First-principles data

Crystal & Symmetry & Method & Result \\
\hline
magnesium zirconium trioxide & Pnma & r2SCAN & electron density of states mass 1.8 m_e; effective density of conduction states at 300 K 5.9e+19 per cm³; distance to the next conduction band 0.00 eV; hole mass 1.2 m_e; hole density of states mass 1.2 m_e; effective density of valence states at 300 K 3.1e+19 per cm³ \\
C$_{7}$H$_{17}$CoF$_{3}$N$_{5}$O$_{6}$S & P2$_{1}$ & r²SCAN+rVV10 & mean Bader basin volume (F) 15.0 Å³ \\
SrMg$_{30}$NiO$_{32}$ & P4/mmm & r²SCAN+U & electrons per atom (filled shells, Ni 3d) 8.2; band centre from the valence band top (filled shells, Ni 3d) -2.69 eV; electrons per atom (filled shells, O 2p) 5.5; band centre from the valence band top (filled shells, O 2p) -2.73 eV \\
Li$_{3}$LaBi$_{2}$S$_{6}$ & C2/m & r²SCAN shifted to the HSE06 gap+SOC & refractive index at long wavelengths 2.87; electronic permittivity 8.21; refractive index at 589 nm 3.33; birefringence at long wavelengths 0.154; birefringence at 589 nm 0.266; onset of direct absorption at 1 per μm 2.35 eV \\
NaGaTeSe & Cc & r²SCAN+rVV10 shifted to the HSE06 gap & refractive index at long wavelengths 2.45; electronic permittivity 6.01; refractive index at 589 nm 2.67; birefringence at long wavelengths 0.168; birefringence at 589 nm 0.188; onset of direct absorption at 1 per μm 2.75 eV \\
MgZrAg2 & P4/mmm & r2SCAN & colour CIELAB (L*) 72; colour CIELAB (a*) 7; colour CIELAB (b*) 1; colour CIELAB (C*) 7 \\
AgZrCl$_{6}$ & C2/m & HSE06 & theoretical least direct gap 1.65 eV \\
CaCoRhP2 & I-4m2 & r2SCAN & shear modulus 81.7 GPa; Young's modulus 200 GPa; Poisson ratio 0.22; density 5.85 g/cm³; hydrostatic bulk modulus 119 GPa; universal anisotropy index 0.10 \\
Sr$_{2}$AlSbSe$_{5}$ & Cmc2$_{1}$ & r²SCAN+rVV10 & mean Bader basin volume (Sr) 19.3 Å³; mean Bader basin volume (Al) 6.3 Å³; mean Bader basin volume (Sb) 22.6 Å³; mean Bader basin volume (Se) 34.8 Å³ \\
Ca$_{3}$Pu$_{2}$TaN$_{6}$ & C2/m & r2SCAN & magnetisation 0.62 T; spin polarisation at Fermi level 94 % \\
BaCuIn4 & Pmma & r2SCAN & electrons per atom (filled shells, In 5p) 2.2; band centre from the Fermi level (filled shells, In 5p) -3.09 eV \\
Mg$_{5}$MnS$_{6}$ & C2/m & r2SCAN & elastic constant (C11) 156 GPa; elastic constant (C12) 44.0 GPa; elastic constant (C13) 42.3 GPa; elastic constant (C22) 156 GPa; elastic constant (C23) 42.3 GPa; elastic constant (C33) 158 GPa \\